Simulation summary

r2SCAN+D3(BJ) gives monoclinic I2Br in C2 (uniaxially strained by +1% along [100]) a longest I bond length in the first coordination shell of 2.883 angstrom.
HSE06+D3 gives orthorhombic GeH2ClI in Pna2_1 (under 4 GPa) a longest I bond length in the first coordination shell of 2.516 angstrom and a volumetric strain of -28.27 %.
HSE06+D3 predicts that ScBr2I in C2/m (+1.2% biaxial strain in the (001) plane) has a longest I bond length in the first coordination shell of 2.887 angstrom and a perpendicular strain ε_⊥ along the (001) normal of -0.534 %.
HSE06+D3 predicts that CI2Se4 in Pna21 (at 4 GPa) has a longest I bond length in the first coordination shell of 2.801 angstrom and a volumetric strain of -21.25 %.
r2SCAN predicts that monoclinic CdI3 in C2 (biaxially strained by +1.6% in the (100) plane) has a longest I bond length in the first coordination shell of 2.937 angstrom and a perpendicular strain ε_⊥ along the (100) normal of -0.210 %.